First-principles data

r²SCAN predicts that Ti3Mo in I4/mmm has a density of 6.048 g/cm³, a mean distance to the nearest neighbour of 2.669 Å, a lattice constant a of 3.774 Å, a lattice constant c of 9.234 Å and a shortest distance from Mo to another atom of 2.669 Å.

MACE-MPA-0 (machine-learned potential) gives the hafnium aluminum carbide Hf₅Al₂C₃ in R3̄m, #166 an elastic constant C44 of 104.4 GPa, a Poisson's ratio (Hill average) of 0.229, a longitudinal speed of sound in a polycrystal of 5.453 km/s, a transverse speed of sound in a polycrystal of 3.232 km/s and an elastic Debye temperature of 424.6 K.

HSE gives Ti₂CuAl₃ intermetallic in P6₃/mmc, #194 (+2.4% shear strain between [11-20] and [0001]) a magnetic moment of 0.31 μB per atom.

r²SCAN gives MgMn₃SeSTe₂ in Cm, #8 a largest spin moment on one atom of 4.465 μB.

GGA-PBEsol gives Y₄Zn₃Ga intermetallic in R3̄m, #166 (+2.4% uniaxial strain along [1-100]) a volume of 22.1 Å³ per atom.

PET-OMat-S (machine-learned potential) predicts that TiCo5Pt4 in P4/mmm has a lowest optical phonon at the zone centre (negative if imaginary) of 56.37 cm⁻¹.

mBEEF gives SnTeS₄ in P1̄, #2 (P-1 order with 50% unlike pairs) (remark: doubtful: it includes the strain energy of another functional's geometry) an energy relative to the C2/m order of -4.462 meV/atom.

rVV10 predicts that C7H4Br2S in P21/m has a shear modulus (Hill average) of 5.29 GPa, a Young's modulus (Hill average) of 14.22 GPa and a Poisson's ratio (Hill average) of 0.343.

r²SCAN predicts that Mn₅Pt₄Au intermetallic in P4/mmm, #123 (spins ferromagnetic) has a magnetic moment of 2.24 μB per atom.

GGA-PBEsol gives the lanthanum neodymium tin oxide LaNd₂SnO in P4/mmm, #123 (-1% biaxial strain in the (001) plane) a lattice constant a of 4.811 Å, a lattice constant c of 5.022 Å, a density of 8.031 g/cm³, a mean distance to the nearest neighbour of 2.626 Å, a shortest distance from O to its first shell of neighbours of 2.405 Å and a longest distance from O to its first shell of neighbours of 2.511 Å.

PBEsol+SOC predicts that GdPdAl in Pnma has a magnetic moment of 2.36 μB per atom.

HSE03 predicts that CuAlOSe in P4/nmm (at 1 GPa) has a calculated band gap of 0.00 eV.

MACE-MPA-0+D3(BJ) (machine-learned potential) gives chalcopyrite silver gallium sulfide in I4̄2d, #122 (+3% uniaxial strain along [100]) an energy relative to the unstrained cell of 1.659 meV/atom and a uniaxial stress, positive in tension of 0.881 GPa.

PET-OMat-S (machine-learned potential) gives Lu₂Mn₂O₃Se₂ in I4/mmm, #139 (remark: not the ground state) a lowest optical phonon at the zone centre (negative if imaginary) of -75.73 cm⁻¹.

SevenNet-0 (machine-learned potential) gives Y₃Zn₂Ga intermetallic in P3̄m1, #164 (+1.6% biaxial strain in the (0001) plane) an energy relative to the unstrained cell of 3.155 meV/atom and a mean in-plane stress, positive in tension of 1.350 GPa.

AM05 gives Co3Fe in P63/mmc a formation energy of 0.05 eV per atom.